[r2SCAN ΔSCF on r2SCAN+rVV10 geometries] hydroxylated monoclinic HfO2(-111), with 2.3 terminal OH and 2.3 bridging OH per nm², C atom (in C5H7O2; bonded to O and 2 C; one of 2 alike) of reacted acetylacetone (enol) (split into C5H7O2 (on Hf) and H (on O)), coverage 0.76 per nm² (remark: not checked against measurements; other products may be lower): initial-state part of the C 1s shift (relative to C bonded to O and 2 C in gaseous Hacac, C-O 1.25 Å, C-C 1.43 to 1.50 Å) = 0.80 eV
[r2SCAN ΔSCF on r2SCAN+rVV10 geometries] NH/TiN(111) (1 ML, bulk-continuation N sites), C atom (bonded to 3 H and Al; one of 3 alike) of intact adsorbed AlMe3, coverage 1.08 per nm² (remark: not checked against measurements; an idealized termination): initial-state part of the C 1s shift (relative to C bonded to 3 H and Al in gaseous AlMe3, after adding the adsorbate-free surface's work function) = -1.70 eV
[r2SCAN ΔSCF on r2SCAN+rVV10 geometries] bare a-Al2O3 surface, C atom (in C2H3O2; bonded to 2 O and C) of reacted acetic acid (split into C2H3O2 (on Al) and H (on O)), coverage 0.90 per nm² (remark: not checked against measurements; one small patch, and a learned potential made the glass; other products may be lower): C 1s BE shift due to initial-state effects (ref. C bound to 2 O and C in AcOH vapour) = 0.48 eV
[r2SCAN ΔSCF on r2SCAN+rVV10 geometries] dimer-reconstructed Si0.5Ge0.5(100) bearing OH on Si and H on Ge in all dimers, in an alternating left-right pattern along the row, C atom (in C5H2F6O2; bonded to O and 2 C) of reacted hexafluoroacetylacetone (enol) (inserted into a surface Ge-Si bond), coverage 0.82 per nm² (remark: not checked against measurements; one random arrangement of the alloy; other products may be lower): initial-state part of the C 1s shift (relative to C bonded to O and 2 C in gaseous Hhfac, 1.31, 1.36 and 1.52 Å from its heavy neighbours) = -1.64 eV
[r2SCAN ΔSCF on r2SCAN+rVV10 geometries] bare a-InGaZnO4 surface, C atom (bonded to O and Co; C-O 1.14 Å, C-Co 1.76 Å; one of 5 alike) of intact adsorbed dicobalt hexacarbonyl tert-butylacetylene, coverage 0.86 per nm² (remark: not checked against measurements; one small patch, and a learned potential made the glass): initial-state part of the C 1s shift (relative to C bonded to O and Co in gaseous CCTBA, a mean over 6 such atoms) = 0.84 eV
[r2SCAN ΔSCF on r2SCAN+rVV10 geometries] CoSi2(111) without adsorbates, its outer trilayer consisting of one Co plane between two Si planes, C atom (bonded to H and 2 C; one of 4 alike) of intact adsorbed ZrCp(NMe2)3, coverage 0.91 per nm² (remark: not checked against measurements; partly dissociated, with a bond stretched by over 18%): initial-state part of the C 1s shift (relative to C bonded to H, 2 C and Zr in gaseous ZrCp(NMe2)3, after adding the adsorbate-free surface's work function) = 0.59 eV
[r2SCAN ΔSCF on r2SCAN+rVV10 geometries] adsorbate-free Cu(111), C atom (bonded to 3 H and C; one of 3 alike) of intact adsorbed tBuOH, coverage 1.14 per nm² (remark: not checked against measurements): initial-state part of the C 1s shift (relative to C bonded to 3 H and C in gaseous tBuOH, after adding the adsorbate-free surface's work function) = 1.22 eV
[r2SCAN ΔSCF on r2SCAN+rVV10 geometries] hydroxylated (-111) surface of monoclinic ZrO2 with 4.5 bridging OH groups per nm², C atom (bonded to O, and to Zr of the surface) of intact adsorbed CO, coverage 0.75 per nm² (remark: not checked against measurements): C 1s binding-energy shift excluding final-state relaxation, relative to C bound to O in gaseous CO = 0.63 eV
[PBEsol ΔSCF on HSE06 geometries] 4H-SiC(11-20)/SiO2 interface structure, C atom (bonded to 1 C at 1.57 Å and 3 Si at 1.91 to 1.96 Å; 1.7 Å from the defect's centre; 5.2 Å into the 4H-SiC from the interface) at a Si vacancy (charge +1; spin moment 1 μB; 5.3 Å into the 4H-SiC from the interface) in a stack (remark: atoms' shifts narrowly missed their lab check; one small model of the interface; atoms move off their sites): initial-state term of the C 1s XPS chemical shift, measured from the mean peak position within the 4H-SiC of the defect-free model = 1.09 eV, C 1s final-state shift with respect to the mean line in the interior of pristine 4H-SiC = -0.07 eV
[r2SCAN ΔSCF on r2SCAN+rVV10 geometries] Mo(110)-(2×1) with 0.5 ML of O in threefold hollow sites, C atom (bonded to 3 H and C; one of 3 alike) of intact adsorbed tBuCOOH, coverage 0.89 per nm² (remark: not checked against measurements): initial-state part of the C 1s shift (relative to C bonded to 3 H and C in gaseous tBuCOOH, a mean over 3 such atoms, after adding the adsorbate-free surface's work function) = 0.99 eV